An O atom (in CO2; bonded to C, and to Hf of the surface) of reacted CO2 (turned into CH2NO2 (with NH2 from the slab, on Hf)) on HfO2(001) (monoclinic, aminated, 3.8 bridging NH2 + 3.8 bridging OH per nm²) (surface coverage 0.95 nm⁻²) was studied in r2SCAN+rVV10 (remark: the surface is metastable, as it has a lower form; other products may be lower), where its bond distance R(O–C) equals 1.25 Å, its length of the O-Hf bond to the substrate equals 2.42 Å and its Δz above the uppermost heavy atom of the adsorbate-free surface equals 1.1 Å. Within r2SCAN+rVV10, an O atom (bonded to C; accepting an H bond from O) of intact adsorbed CoCp(CO)2 on hydroxylated monoclinic ZrO2(-111), with 4.5 bridging OH per nm² (coverage 0.75 per nm²) is found to have a bond distance R(O–C) of 1.15 Å, a H-to-acceptor distance in the hydrogen bond received from oxygen of 1.94 Å and a Δz above the uppermost heavy atom of the adsorbate-free surface of 1.2 Å. An O atom (bonded to C, and to 2 Mo of the surface) of intact adsorbed COS on bare Mo(110) (coverage 0.89 per nm²) was studied in r2SCAN+rVV10 (remark: partly dissociated, with a bond stretched by over 18%; at best metastable, as a reacted form is lower), where its bond distance R(O–C) equals 1.35 Å, its shortest adsorbate–surface O–Mo distance equals 2.13 Å, its distance from O to the farthest surface Mo atom bonded to it equals 2.28 Å and its Δz above the uppermost heavy atom of the adsorbate-free surface equals 1.8 Å.